First-principles data

crystal & symmetry & system & theory & result \\
\hline
CsRbGe2Cl6 & P4/mmm & - & DFT (PBEsol) & lattice constant a 5.186 Å; lattice constant c 10.43 Å; density 3.412 g/cm³; mean distance to the nearest neighbour 2.808 Å \\
As2Se3 & - & two-dimensional structure & DFT (PBEsol) & lattice constant a 3.717 Å; lattice constant b 9.396 Å; mean distance to the nearest neighbour 2.514 Å; height between the outermost atoms 5.655 Å \\
Au4InAg & R3 & under biaxial strain of +1% in the (0001) plane & DFT (PBEsol) & lattice constant a 5.094 Å; lattice constant c 14.26 Å; density 15.71 g/cm³; mean distance to the nearest neighbour 2.910 Å; shortest distance from In to its first shell of neighbours 2.915 Å; longest distance from In to its first shell of neighbours 2.941 Å \\
Ga2B2N3As & Pmm2 & P = 4 GPa & rev-vdW-DF2 & lattice constant a 3.068 Å; lattice constant b 6.184 Å; lattice constant c 5.383 Å; density 4.521 g/cm³; mean distance to the nearest neighbour 1.710 Å; shortest distance from N to its first shell of neighbours 1.477 Å \\